DFT (r2SCAN) predicts that an O atom (bonded to 1 In, 1 Ga and 1 Zn; 3.19 Å from the defect) at interstitial H (charge -1; as a hydroxyl; nearest metals Zn at 2.5 Å, Ga at 2.6 Å, Zn at 2.6 Å, Ga at 2.8 Å and In at 2.8 Å) in amorphous InGaZnO<sub>4</sub> generated with a cooling rate of 270 K/ps (remark: not checked against measurements; a learned potential made the glass; it may ionize in a larger cell; metals trap two of the electrons, and in HSE06 such forms are almost never as stable as charge +1; without the cell's charged background, about 0.2 eV higher per unit of positive charge; with the core hole its sign may differ) has an initial-state O 1s binding-energy shift (relative to its element's mean in the defect-free film) of -0.35 eV and an initial-state O 1s binding-energy shift (relative to the same atom without the defect) of -0.04 eV.